DFT results

Task: estimate the r²SCAN+U+rVV10 result for TiPuCl₆ (#12).
Answer: electron mass within layers 3.3 m_e, electron density of states mass 3.6 m_e, effective density of conduction states at 300 K 1.7e+20 per cm³, distance to the next conduction band of its spin 0.07 eV, distance to the conduction bottom of the other spin 0.85 eV and hole mass within layers 45 m_e

Task: estimate the r²SCAN+rVV10 result for Nb₂AsS₁₀ (#18).
Answer: electron mass within layers 1.1 m_e, electron density of states mass 1.1 m_e, effective density of conduction states at 300 K 2.8e+19 per cm³, distance to the next conduction band 0.00 eV, hole mass 3.0 m_e and hole mass within layers 2.1 m_e

Task: estimate the r²SCAN+U+rVV10 result for MnPbGe₂Cl₈ (#2).
Answer: electron mass within layers 1.8 m_e, electron density of states mass 4.4 m_e, effective density of conduction states at 300 K 2.3e+20 per cm³, distance to the next conduction band of its spin 0.02 eV, hole mass 4.8 m_e and hole mass within layers 11 m_e

Q: What does r²SCAN+rVV10 give for NaCSO₃Cl₃·H₂O (#14)?
A: The electron mass within layers is 4.2 m_e, the electron density of states mass is 8.6 m_e, the effective density of conduction states at 300 K is 6.3e+20 per cm³, the distance to the next conduction band is 0.00 eV, the hole mass is 22 m_e and the hole mass within layers is 18 m_e.

Task: estimate the r²SCAN+rVV10 result for Bi₃B₅O₁₂ (#62).
Answer: electron mass within layers 0.79 m_e, electron density of states mass 2.4 m_e, effective density of conduction states at 300 K 9.2e+19 per cm³, distance to the next conduction band 0.00 eV, hole mass 3.0 m_e and hole mass within layers 3.1 m_e

Q: What does r²SCAN+U+rVV10 give for Mn₂MgI₆ (#12)?
A: The electron mass within layers is 0.99 m_e, the electron density of states mass is 3.7 m_e, the effective density of conduction states at 300 K is 1.8e+20 per cm³, the distance to the next conduction band of its spin is 0.19 eV, the hole mass is 1.2 m_e and the hole mass within layers is 0.82 m_e.

Task: estimate the r²SCAN+rVV10 result for C₁₄H₈AgN₅ (#15).
Answer: electron mass within layers 1.3 m_e, electron density of states mass 4.5 m_e, effective density of conduction states at 300 K 2.4e+20 per cm³, distance to the next conduction band 0.09 eV, hole mass 7.1 m_e and hole mass within layers 4.8 m_e

Q: What does r²SCAN+rVV10 give for C₁₀H₁₅CaNO₉P₂ (#2)?
A: The electron mass within layers is 18 m_e, the electron density of states mass is 5.7 m_e, the effective density of conduction states at 300 K is 3.4e+20 per cm³, the distance to the next conduction band is 0.29 eV, the hole mass is 23 m_e and the hole mass within layers is 19 m_e.